Calculated properties

crystal & symmetry & method & calculated band gap [eV] \\
\hline
HfTiN & Cmmm, #65 & optB88-vdW & 0.00 \\